Calculated properties

monoclinic InGaZnO₄ (P2/m, monoclinic), point defect Si_Ga, Ga and Zn ordered in rows, charge +1, Cs symmetry, atom: the defect's Si, with 4 O as neighbours
functional: DFT-r2SCAN
on-site force constant along the stiffest axis (all other atoms fixed): 44.1 eV/Å²
on-site force constant along the intermediate principal axis (all other atoms fixed): 41.6 eV/Å²
on-site force constant along the softest direction (all other atoms fixed): 28.9 eV/Å²

a-SiO₂ with OH coverage of 4.1 nm⁻², S atom (in O2S; bonded to 2 O, and to O of the surface) of reacted SO2 (inserted into a surface Si-O bond), surface concentration Γ = 0.69 nm⁻²
functional: r2SCAN on r2SCAN+rVV10 geometries
remark: one small patch, and a learned potential made the glass; the surface is metastable, as it has a lower form; other products may be lower
Bader charge on S in the ground state: 2.49 e
S Bader charge (core-hole state, incl. hole charge): 2.04 e
Bader electron gain ΔN of the adsorbate in response to core ionization (overestimates the transferred charge): 0.58